Experiment gives unstrained InGaZnO4 (R-3m) a band gap of 3.5 eV (single crystal). DFT-PBEsol predicts that InGaZnO4 (IGZO) (#160) (under biaxial strain of -3% in the (11-20) plane, other dimensions fixed) has a theoretical band gap of 1.43 eV.

SevenNet-0 (machine-learned potential) gives Lu6TeS12 (#148) a volume of 22.9 Å³/atom.